{"formula": "dried amorphous SiO2, with strained, exposed Si and 1.4 free OH per nm²", "case": "Cl atom (bonded to Mo, and to Si of the surface) of intact adsorbed MoOCl4, coverage 0.69 per nm²", "xc": "HSE06 ΔSCF on r2SCAN+rVV10 geometries", "remark": "not checked against measurements; one small patch, and a learned potential made the glass; the surface is metastable, as it has a lower form; at best metastable, as a reacted form is lower", "Cl 2p3/2 XPS chemical shift referenced to the Cl atom bonded to Mo in the free MoOCl4 molecule [eV]": 0.50}
{"formula": "Ru(0001)-(2×2) with 0.25 ML of O in hcp sites", "case": "Cl atom (bonded to Si, and to Ru of the surface) of intact adsorbed SiMe2Cl2, surface coverage 0.99 nm⁻²", "xc": "RPBE ΔSCF on r2SCAN+rVV10 geometries", "remark": "not checked against measurements; at best metastable, as a reacted form is lower", "core-level Cl 2p3/2 binding-energy shift (relative to Cl bonded to Si in gaseous SiMe2Cl2, after adding the adsorbate-free surface's work function) [eV]": -1.03}
{"formula": "clean α-Al2O3(0001) surface", "case": "Cl atom (bonded to Si; one of 2 alike) of intact adsorbed SiHCl3, surface coverage 0.73 nm⁻²", "xc": "HSE06 ΔSCF on r2SCAN+rVV10 geometries", "remark": "not checked against measurements; at best metastable, as a reacted form is lower; a bond of the surface opens", "Cl 2p3/2 XPS chemical shift referenced to the Cl atom bonded to Si in the free SiHCl3 molecule [eV]": -1.52}
{"formula": "pristine p(2×2)-reconstructed Si(100) with buckled dimers", "case": "Cl atom (bonded to Si of the surface) of reacted ClF3 (split into Cl (on Si) and 3 × F (on Si)), surface coverage 0.85 nm⁻²", "xc": "PBEsol ΔSCF on r2SCAN+rVV10 geometries", "remark": "not checked against measurements; other products may be lower", "Cl 2p3/2 chemical shift referenced to the chlorine atom bonded to 3 F in the free ClF3 molecule [eV]": -8.68}
{"formula": "fluorinated m-HfO2(001) with 7.6 bridging F/nm²", "case": "Cl atom (bonded to Mo, and to Hf of the surface) of intact adsorbed MoO2Cl2, surface coverage 0.95 nm⁻²", "xc": "PBEsol ΔSCF on r2SCAN+rVV10 geometries", "remark": "not checked against measurements; one of several forms of this termination; the surface is metastable, as it has a lower form; partly dissociated, with a bond stretched by over 18%", "Cl 2p3/2 XPS chemical shift referenced to the Cl atom bonded to Mo in the free MoO2Cl2 molecule [eV]": -2.14}